* CHCCC* on Ru(0001): rev-vdW-DF2 shortest bond from adsorbate C to surface Ru 1.95 Å, longest C-C bond length within the adsorbate 1.37 Å, C-H bond length within the adsorbate 1.09 Å